Computed values

Pb(110) on a BiTaO$_4$(010) substrate by r2SCAN+rVV10 with HSE06 band edges (remark: this method failed a lab check: a barrier's change between two metals on one substrate) => φ$_{Bn}$ 1.11 eV, φ$_{Bp}$ 3.10 eV
FeRh(110) covered by Ba$_3$SnO(110) by r2SCAN+rVV10 => interfacial work of separation 1.43 J/m2, minimum atom–atom distance between film and substrate 3.19 Å, contact potential -2.89 eV